Simulation summary

Task: estimate the DFT (r2SCAN) result for In3S4 (space group Cmmm) (-1% uniaxial strain along [010]).
Answer: longest distance from S to its first shell of neighbours 2.741 Å and mean transverse strain 0.280 %

Q: What does PBEsol+DMFT give for MgRh4Al3 (space group Cmmm)?
A: The largest lasting moment of a d shell in the paramagnet is 0.000 μB, the largest instantaneous moment of a d shell is 1.088 μB and the mass enhancement of the quasiparticles is 1.076.